- ordered NaCl0.8I0.2 [P4/mmm, tetragonal]: PET-OMAD-S (machine-learned potential) frequency of the lowest Γ-point optical mode (negative values denote imaginary frequencies) -62.19 cm⁻¹
- Sn2GeSi [P-4m2]: vdW-DF2 frequency of the lowest Γ-point optical mode (negative values denote imaginary frequencies) 54.40 cm⁻¹
- HfZrVN3 [P3m1, trigonal]: SevenNet-l3i5 (machine-learned potential) frequency of the lowest Γ-point optical mode (negative values denote imaginary frequencies) 100.3 cm⁻¹
- wurtzite GaP: DFT-PBE frequency of the lowest Γ-point optical mode (negative values denote imaginary frequencies) 74.77 cm⁻¹
- InBPSb [P3m1, trigonal]: PET-OMat-S (machine-learned potential) frequency of the lowest Γ-point optical mode (negative values denote imaginary frequencies) -40.09 cm⁻¹
- HfCrC2 [P4/mmm, tetragonal]: PET-OMat-S (machine-learned potential) (remark: not the ground state) frequency of the lowest Γ-point optical mode (negative values denote imaginary frequencies) -179.1 cm⁻¹
- ordered GaP0.5Sb0.5 [P-4m2, tetragonal], ε_biax = +3% in the (001) plane, all other strains zero: PET-OMAD-S (machine-learned potential) frequency of the lowest Γ-point optical mode (negative values denote imaginary frequencies) 77.22 cm⁻¹
- Rb4CrPtF12 [R-3m, rhombohedral]: PET-OMat-S (machine-learned potential) frequency of the lowest Γ-point optical mode (negative values denote imaginary frequencies) 29.27 cm⁻¹